Computed values

Compound; Space group; Case; Theory; Calculated smallest direct gap [eV]
ZnMgS2(11-20) slab; R3m; film 5.8 angstroms in thickness; GLLB-SC; 5.153
RbLuSe2; R-3m; (11-20) surface, 4.2 Å film; PBE+D3(BJ); 2.454